bare Cu(111), F atom (bonded to Ge, and to Cu of the surface; F-Ge 1.97 Å, F-surface Cu 2.01 Å; one of 2 alike) of intact adsorbed GeF4, coverage 1.14 per nm²
functional: RPBE ΔSCF on r2SCAN+rVV10 geometries
remark: not checked against measurements; at best metastable, as a reacted form is lower
chemical shift of the fluorine 1s binding energy relative to fluorine bonded to germanium in GeF4 vapour, corrected by adding the work function of the adsorbate-free surface: -6.08 eV

bulk Ge (Fd-3m) containing C_Ge defects at a site fraction of 1.56% (6.8×10²⁰ cm⁻³), periodic array of neutral dopants, at the undoped r2SCAN lattice, no spin-orbit coupling, conduction band edge taken at L
functional: HSE06 on r2SCAN geometries
remark: not checked against measurements
M_rms·V_cell for dopant scattering of electrons (q = 0.96 Å⁻¹, states 0.02 eV from E_c): 210 eV Å³

W substituting for Cu at the (101)[010] symmetric tilt grain boundary in θ-CuAl2, 1.08 solute atoms per nm²
functional: PBEsol + Landauer transport
remark: the same calculation in r2SCAN missed its lab check on pure metals' clean boundaries; a lower structure of the clean boundary exists; may not be converged
additional specific resistance due to the solute: 0.21 fΩ m²
specific resistance (resistance × area): 0.847 fΩ m²
average electron reflection coefficient: 46.2 %
area-normalised Landauer conductance, G/A: 0.5449 ×10¹⁵ S/m²

the gas-phase dissociation ZrF(OH)2 → ZrF(OH) + OH
functional: r2SCAN-D4//ωB97X-D3(BJ)
remark: not checked against measurements; a ground state's spin is unsure
bond dissociation energy at 0 K: 5.60 eV

antipolar Pbca-ZrO2 with 6.25% of the host cations replaced by yttrium and 6.25% by tantalum, clamped to the polar phase's (001) plane at +2% biaxial strain, in its own lowest orientation, one quasi-random Zr28Y2Ta2O64 cell
functional: HSE06 on r2SCAN+rVV10 geometries
remark: not checked against measurements
calculated E_g (counting any defect levels): 5.13 eV

N(CH3)3 on Al-terminated Al3Ti(110)
functional: detailed balance with unit sticking on optB88-vdW//rev-vdW-DF2
remark: the same calculation in rev-vdW-DF2 missed its lab check on binding energies
lg(k_des/s⁻¹) at T = 200 °C: 6.0
lg(k_des/s⁻¹) at T = 300 °C: 7.8
lg(k_des/s⁻¹) at T = 400 °C: 9.0

bare β-Si3N4(0001), N atom (in C9H24HfN3; bonded to 2 C and Hf, and to Si of the surface; N-C 1.45 to 1.49 Å, N-Hf 2.28 Å, N-surface Si 1.81 Å) of the adsorbed product of the step Hf(NEtMe)4 → Hf(NEtMe)3* + NEtMe*, coverage 0.67 per nm²
functional: r2SCAN on r2SCAN+rVV10 geometries
remark: the surface is metastable, as it has a lower form; the product may have lower forms
N Bader charge (ground state): -1.49 e
final-state Bader charge of N, including the core-hole charge: -1.32 e
extra electrons in the adsorbate's Bader volumes with the core hole relative to the ground state (overestimate of charge transfer): 0.21

clean (110) facet of W, full inhibitor layer of pyridine (bound by pyridine → C5H4N* + ½ H2), 1.48 nm² cell, 4.7 molecules per nm²
functional: RPBE//r2SCAN+rVV10
remark: r2SCAN+rVV10 missed its lab check on layers' densities and losses
mean energy of reaction per molecule: -0.19 eV
ΔE for re-adding the most weakly bound molecule to the layer: 0.81 eV